First-principles data

With hybrid DFT (HSE06), we obtain for the (11-20) HfZr3Sb2P2 surface (P3m1) (3.8 Å film) (remark: doubtful: it includes the strain energy of another functional's geometry) a surface formation energy of 1.23 J/m².

With hybrid DFT (HSE06), we obtain for a (001) film of AuIn (about 13 Å thick, with Sn for the outermost In) (remark: doubtful) an electronic density of states near the Fermi level (within about 0.2 eV) of 0.355 states/eV per atom.

With hybrid DFT (HSE06), we obtain for the (110) surface of Hf2TaMoSi2 (Pmc21) (9.7 Å film) a calculated E_gap of 0.00 eV.

Calculations on a N-on-S substitution in CaPd3S4 (Pm-3n) (1 in 16) with hybrid DFT (HSE06) yield a calculated energy gap between occupied and unoccupied states of 0.058 eV, a net spin magnetisation per cell of 1 Bohr magnetons and a highest spin magnetic moment among all atomic sites of 0.703 Bohr magnetons.